Simulation summary

formula	space group	theory	result	expt.
GaCrO3	C2/c, monoclinic	r2SCAN+U	crystallographic density Dx 5.35 g/cm3; ΔE vs. competing phases 1 meV/atom	-
TiMoC2	R-3m, rhombohedral	r2SCAN meta-GGA	crystallographic density Dx 6.85 g/cm3; ΔE vs. competing phases 109 meV/atom; cohesive energy per atom 6.91 eV per atom; total density of states (TDOS) at EF 0.31 per eV per atom	-
Be35Sn(CN2)36	I-42m	r2SCAN meta-GGA	crystallographic density Dx 2.24 g/cm3; ΔE vs. competing phases 70 meV/atom; cohesive energy per atom 5.74 eV per atom	-
Hf2Zn	I4/mmm	r2SCAN+rVV10	crystallographic density Dx 12.11 g/cm3; ΔE vs. competing phases -14 meV/atom; cohesive energy per atom 5.22 eV per atom; total density of states (TDOS) at EF 0.66 per eV per atom	-
In3AlAs4	I-42m	r2SCAN meta-GGA	crystallographic density Dx 5.18 g/cm3; ΔE vs. competing phases 4 meV/atom; cohesive energy per atom 3.23 eV per atom	-
YFe2Ga	Pmma, orthorhombic	r2SCAN meta-GGA	crystallographic density Dx 6.55 g/cm3; ΔE vs. competing phases 87 meV/atom; cohesive energy per atom 4.37 eV per atom; total density of states (TDOS) at EF 0.53 per eV per atom	-
BiSb3S6	P21/m, monoclinic	r2SCAN+rVV10	crystallographic density Dx 5.14 g/cm3; ΔE vs. competing phases 2 meV/atom; cohesive energy per atom 3.29 eV per atom	-
KVO3	Pbcm	r2SCAN+rVV10	crystallographic density Dx 3.02 g/cm3; ΔE vs. competing phases -21 meV/atom; cohesive energy per atom 5.45 eV per atom	density = 2.848 g/cm³ (orthorhombic, calculated from measured cell, X-ray density)
ThAsS	P4/nmm, tetragonal	r2SCAN+rVV10	crystallographic density Dx 8.41 g/cm3; ΔE vs. competing phases 19 meV/atom; cohesive energy per atom 5.95 eV per atom; total density of states (TDOS) at EF 0.33 per eV per atom	-
Ag2CdGeS4	Pc, monoclinic	r2SCAN+rVV10	crystallographic density Dx 4.84 g/cm3; ΔE vs. competing phases -11 meV/atom; cohesive energy per atom 3.44 eV per atom	Ag2CdGeS4 (orthorhombic, Pmn2_1, Pmn21): density = 4.8334 g/cm³ (X-ray density)
Ba5BeIr4O18	P1	r2SCAN meta-GGA	crystallographic density Dx 6.78 g/cm3; cohesive energy per atom 5.12 eV per atom	-
Bi3Sb	R3m	r2SCAN meta-GGA	crystallographic density Dx 8.73 g/cm3; ΔE vs. competing phases 8 meV/atom; cohesive energy per atom 2.35 eV per atom; total density of states (TDOS) at EF 0.07 per eV per atom	-